Calculated properties

We ran r2SCAN+U on CoMnV4O12 in C2 and found that its atomic volume is 14 A^3/atom.
When Y3Hf2N4 in C2/m is calculated with r2SCAN, the atomic volume is 15 A^3/atom.
We ran r2SCAN on Fe2Be3B in R-3m and found that its atomic volume is 8 A^3/atom.
When AgCd2InS4 in Cm is calculated with HSE06, the atomic volume is 25 A^3/atom.
We ran r2SCAN+rVV10 on AgHg2AlS4 in I-4 and found that its atomic volume is 23 A^3/atom.
We ran r2SCAN+rVV10 on magnesium selenite in Pnma and found that its atomic volume is 11 A^3/atom.
We ran r2SCAN+U on NiV2O4(SO3)2 in P-1 and found that its atomic volume is 12 A^3/atom.
When CdIn2Po4 in I-4 is calculated with r2SCAN+rVV10, the atomic volume is 38 A^3/atom.